Calculated properties

With ωB97X-D3(BJ), we obtain for gaseous GeFCl2⁺ (singlet, cation of: dichlorofluorogermyl radical) a zero-point vibrational energy (ZPVE) of 0.151 eV.
Calculations on gaseous 2-C4F6⁺ (doublet, cation of: hexafluoro-2-butyne) with ωB97X-D3(BJ) yield a zero-point vibrational energy (ZPVE) of 1.041 eV.